crystal & space group & functional & mass density [g/cm3] & avg. NN distance rNN [Å] & unit cell dimension a [Å] & unit-cell parameter b [Å] & unit cell dimension c [Å] & mean Pd–neighbor distance (6 nearest neighbors) [Å] \\
\hline
Ni6Pd2Sn3Sb & Pmm2 & r2SCAN & 8.983 & 2.552 & 4.332 & 5.074 & 8.770 & 2.611 \\